Simulation summary

When BeP2 [P2_1/c] (at a pressure of 5 GPa) is calculated with HSE06, the calculated min. direct gap is 1.717 eV and the harmonic mean of the directional hole effective masses is 0.401 m₀.

We ran WC on PdZn7 [Fm-3m] and found that its density of states within about 0.2 eV of the Fermi energy is 0.249 states/eV per atom.

When CuIn2Ni2 [P3m1] (using the Ni2AgIn2 cell parameters) is calculated with PBEsol, the density of states within about 0.2 eV of the Fermi energy is 0.616 states/eV per atom.

When NbO4Sc [Cmmm] (under uniaxial strain of +0.8% in the [100] direction) is calculated with HLE16, the harmonic mean of the directional hole effective masses is 2.789 m₀.

We ran revTPSS on Hf3N2 [R-3c] (remark: doubtful: it includes the strain energy of another functional's geometry) and found that its E_form is -1.5 eV/atom.

We ran PBEsol on CoFeLa6Sn2 [I4mm] (under uniaxial strain of -3% in the [100] direction, other dimensions fixed) and found that its density of states within about 0.2 eV of the Fermi energy is 0.661 states/eV per atom, its energy relative to the unstrained structure is 8.705 meV per atom and its uniaxial stress σ (positive in tension) is -3.361 GPa.

We ran LDA on MoO2 [Pa-3] and found that its total magnetic moment per atom is 0.5 Bohr magnetons per atom.

When GePb11 [P31m] is calculated with revTPSS, the density of states within about 0.4 eV of the Fermi energy is 0.413 states/eV per atom.